When an ordered alloy with S on 1 of 8 N sites in TiN [Fm-3m] (neutral Ti8N7S cell of symmetry Fm-3m, in tension along [100], other stresses relaxed) is calculated with DFT-r2SCAN, the volume strain εV in tension at ε = 15% is 10.0 %, the volume strain εV in tension at ε = 17.5% is 11.8 % and the volume strain εV in tension at ε = 20% is 13.5 %. When cubic cobalt aluminide [Pm-3m, no. 221] (tensile loading in the [100] direction, uniaxial stress state) is calculated with DFT-r2SCAN (remark: run without spin, though a magnetic state lies lower at the highest stress), the volume strain εV in tension at ε = 1% is 0.5 %, the volume strain εV in tension at ε = 2.5% is 1.1 %, the volume strain εV in tension at ε = 5% is 2.0 %, the volume strain εV in tension at ε = 7.5% is 2.9 %, the volume strain εV in tension at ε = 10% is 3.8 % and the volume strain εV in tension at ε = 12.5% is 4.7 %. We ran DFT-r2SCAN on cubic aluminum phosphide [F-43m, no. 216] (sheared along [11-2] on (111), cell otherwise free to relax) and found that its relative volume change at 1.4% shear strain is 0.0 %, its relative volume change at 3.5% shear strain is 0.0 %, its relative volume change at 7% shear strain is -0.2 %, its relative volume change at 10.5% shear strain is -0.4 %, its relative volume change at 14% shear strain is -0.7 % and its relative volume change at 17.5% shear strain is -1.1 %. When cubic copper(I) iodide [F-43m, no. 216] (tensile loading in the [111] direction, uniaxial stress state) is calculated with DFT-r2SCAN, the volume strain εV in tension at ε = 13.8% is 7.7 %, the volume strain εV in tension at ε = 14.4% is 8.5 % and the volume strain εV in tension at ε = 15% is 17.1 %. We ran DFT-r2SCAN on monoclinic zirconia [P21/c, no. 14] (baddeleyite structure, a < b < c, β = 99°, (110)[00-1] shear, all other stress components relaxed) and found that its relative volume change at 1.4% shear strain is 0.1 %, its relative volume change at 3.5% shear strain is 0.3 %, its relative volume change at 7% shear strain is 0.6 %, its relative volume change at 8.8% shear strain is 0.9 %, its relative volume change at 10.5% shear strain is 1.3 % and its relative volume change at 11% shear strain is 1.4 %. When an ordered alloy formed by replacing 1 out of every 16 Cu atoms with Si in copper [Fm-3m, no. 225] (Cu15Si (neutral, Im-3m), loaded in tension along [110] with the transverse and shear stresses relaxed) is calculated with DFT-r2SCAN, the volume strain εV in tension at ε = 10% is 1.3 %. We ran DFT-r2SCAN on cubic ruthenium monosilicide [Pm-3m, no. 221] (relaxed [111] tensile loading at a fixed hydrostatic pressure of 8 GPa, with the pressurized crystal as the stress and strain reference) and found that its volume strain εV in tension at ε = 1% is 0.3 %, its volume strain εV in tension at ε = 2.5% is 0.8 %, its volume strain εV in tension at ε = 5% is 1.7 % and its volume strain εV in tension at ε = 7.5% is 2.8 %. We ran DFT-r2SCAN on cubic niobium [Im-3m, no. 229] (sheared along [11-1] on (112), cell otherwise free to relax) (remark: the structure may change to another form before the highest stress) and found that its relative volume change at 28% shear strain is 1.9 %.